{"compound": "Mo on N's site in free-standing monolayer h-BN", "method": "HSE06 hybrid DFT", "remark": "such values missed their lab check", "transition level above valence band (+1/0) [eV]": 0.94, "transition level relative to the vacuum level (+1/0) [eV]": -5.62, "transition level above valence band (0/-1) [eV]": 4.42, "transition level relative to the vacuum level (0/-1) [eV]": -2.14}
{"compound": "sinoite (Si2N2O)", "system": "complex of an Al substitutional on Si and a P substitutional on Si, charge +1, spin 1/2, about C1 symmetry", "method": "r2SCAN on HSE06 geometries", "net spin on all the Al atoms [electrons]": -0.01, "net spin on all the N atoms [electrons]": 0.94, "net spin on all the O atoms [electrons]": 0.08, "net spin on all the P atoms [electrons]": 0.00, "net spin on all the Si atoms [electrons]": -0.01}
{"compound": "Al vacancy near the interface of SiO2 deposited on the polar faces of Al0.25Ga0.75N", "system": "3.9 Å into the Al0.25Ga0.75N from interface 2, the N face, (000-1), of Al0.25Ga0.75N against SiO2, at a site bonded to 4 N", "method": "HISS", "remark": "one site in one model; a metastable level in HSE06; a broken-symmetry spin state; the same calculation in HSE06 missed its lab check", "transition level above valence band of Al0.25Ga0.75N (+1/0) [eV]": 1.26}
{"compound": "S diffusion along the symmetric tilt grain boundary of hcp Ru with boundary plane (10-13) and tilt axis [1-210]", "method": "GGA-PBEsol", "remark": "the same calculation in r2SCAN missed its lab check", "migration barrier of the pair of substitutional S and a vacancy on Ru sites (along [1-210]) [eV]": 1.69, "migration barrier of the pair of substitutional S and a vacancy on Ru sites (along [30-3-2]) [eV]": 3.33, "migration barrier of the S interstitial or interstitialcy (along [1-210]) [eV]": 2.12, "migration barrier of the S interstitial or interstitialcy (along [30-3-2]) [eV]": 3.67}
{"compound": "substitutionally W-doped Zn2SnO4 (P4122) (12.5% of Sn sites, 1.5×10²¹ cm⁻³)", "system": "periodic array of neutral dopants, at the undoped r2SCAN lattice, no spin-orbit coupling", "method": "LAK on r2SCAN geometries", "remark": "the same calculation in HSE06 missed its lab check; the band is ill-defined, so it's taken as rigid; dopant states pin the Fermi level, so the carrier count is an estimate", "Fermi level above the valence band edge [eV]": 2.712, "rise of the absorption edge [eV]": 0.443}
{"compound": "H-terminated Si(110) (apart from the reaction site)", "system": "band of the symmetric C-H stretch of CH3 bonded to Ge (one mode per cell) at the reacting site before the step CH3* + H* → CH4(g) (at two bonded surface atoms (Ge-CH3 and Ge-H)), 1.3 nm² cell", "method": "GGA-PBEsol", "remark": "not checked against measurements; rough, from few k-points", "infrared intensity (per cell, summed over both in-plane directions) [km/mol]": 0.2}
{"compound": "clean (-111)-oriented monoclinic ZrO2 surface", "system": "Zn atom (bonded to 2 C, and to 2 O of the surface) of intact adsorbed ZnEt2, coverage 0.75 per nm²", "method": "PBEsol ΔSCF on r2SCAN+rVV10 geometries", "remark": "its lab check passed, but had no case like this; its calibration, in a metal, may not carry over", "core-level Zn 2p3/2 binding energy (from the vacuum level of the adsorbate-free surface, calibrated to one measured line) [eV]": 1026.19}
{"compound": "Ti3SiC2", "space_group": "P63/mmc, #194", "system": "Y substitutional on Si", "method": "PBEsol on r2SCAN geometries", "remark": "not checked against measurements", "solution energy (against bulk Y and bulk Si) [eV]": 2.18}
{"compound": "bilayer of GaSe-type GaInS2 (S-In-Ga-S from the bottom) on SnSe2 in AbC BaaB stacking", "system": "sites lettered from the bottom, anions in capitals, strained to a common lattice", "method": "HSE06 on r2SCAN+rVV10 geometries", "remark": "not checked against measurements", "valence band maximum relative to the vacuum above (at 0.22 of the way from Γ to M) [eV]": -6.058, "share of the valence band maximum on layer 1 from the bottom [%]": 100, "share of the valence band maximum on layer 2 from the bottom [%]": 0.00, "conduction band minimum relative to the vacuum above (at M) [eV]": -4.688, "share of the conduction band minimum on layer 1 from the bottom [%]": 98, "share of the conduction band minimum on layer 2 from the bottom [%]": 2}
{"compound": "diamond-cubic Ge", "system": "complex of a substitutional Bi dopant and the vacancy, at the measured lattice, charge -2, spin 1/2, about Cs symmetry, nucleus: Bi with 4 Ge at 2.73 to 3.20 Å, part of the defect, 3.29 Å from the atom with the most spin", "method": "DD-PBE0 on HSE06 geometries", "remark": "probably depends on the cell's size; sensitive to the k-mesh; the isotropic part lacks core polarization", "isotropic ²⁰⁹Bi hyperfine coupling a [MHz]": -25.9, "axial ²⁰⁹Bi hyperfine coupling b (A∥ = a + 2b) [MHz]": 0.65}
{"compound": "V-doped 3C-SiC (F-43m) with 6.25% of the Si sites substituted (3.0×10²¹ cm⁻³)", "system": "periodic array of neutral dopants, at the undoped r2SCAN lattice, site symmetry -42m, no spin-orbit coupling", "method": "r2SCAN meta-GGA", "remark": "not checked against measurements", "calculated band gap of the undoped host [eV]": 1.720}
{"compound": "YCoSi2", "space_group": "Cmcm", "method": "r2SCAN with spin–orbit coupling", "remark": "not checked against measurements", "ballistic conductance per area (across the (001) plane) [×10¹⁵ S/m²]": 0.746, "ballistic conductance per area (across the (100) plane) [×10¹⁵ S/m²]": 0.622, "ballistic conductance per area (across the (010) plane) [×10¹⁵ S/m²]": 0.315, "ballistic conductance per area (across the (110) plane) [×10¹⁵ S/m²]": 0.611, "ballistic conductance per area (across the (101) plane) [×10¹⁵ S/m²]": 0.694, "ballistic conductance per area (across the (011) plane) [×10¹⁵ S/m²]": 0.731}